DFT results

Crystal, Space group, Case, Functional, Remark, Defect formation energy [eV]
Sc₄AsTe₄, C2/m, "neutral missing tellurium atom (V_Te) (5-fold site), 27-atom cell, from the pure elements", r²SCAN+SOC, doubtful: it includes the strain energy of another functional's geometry, 3.75
BaNi2Ga2, I4/mmm, "neutral B interstitial, 25-atom cell, from the pure elements", PET-OMat-S (machine-learned potential), -, 0.20
Ca₃SnF₂, Cmcm, "neutral missing fluorine atom (V_F), 24-atom cell, from the pure elements", PBEsol, -, 6.30
Mg2HgZn2S5, Cm, "neutral Mg vacancy (site 1 of 2), 30-atom cell, from the pure elements", r²SCAN, doubtful: it includes the strain energy of another functional's geometry, 5.89
Zr₅TaSi₄, P4/m, "neutral interstitial hydrogen (Hᵢ), 30-atom cell, from the pure elements", r²SCAN+SOC, doubtful: it includes the strain energy of another functional's geometry, -0.94
Zr5Sb3Se, P63/mcm, "neutral Sb vacancy, 36-atom cell, from the pure elements", r²SCAN, -, 3.08
AuSb, Fm3̄m, "neutral interstitial argon (Arᵢ), 32-atom cell, Sb-rich", r²SCAN, doubtful, 2.67
SnGe₈Si₃, Pmm2, "neutral missing germanium atom (V_Ge) (site 6 of 8), 24-atom cell, from the pure elements", r²SCAN, -, 1.93
Ca₃Pd₂Ag₇, C2/m, "neutral missing palladium atom (V_Pd), 36-atom cell, from the pure elements", BEEF-vdW, doubtful: it includes the strain energy of another functional's geometry, 0.82
Ni2AuAgSn4, C2/m, "neutral Sn vacancy (next to 1 Ag, 2 Au and 3 Ni), 32-atom cell, from the pure elements", PBEsol, -, 2.34
BaSrAg₂Zn₂, P3̄m1, "neutral missing zinc atom (V_Zn), 24-atom cell, from the pure elements", HSE06, doubtful: it includes the strain energy of another functional's geometry, 0.43
In₃AlAs₃Sb, Pm, "neutral antisite indium on the antimony sublattice (In_Sb), 32-atom cell, from the pure elements", PBEsol, -, 1.40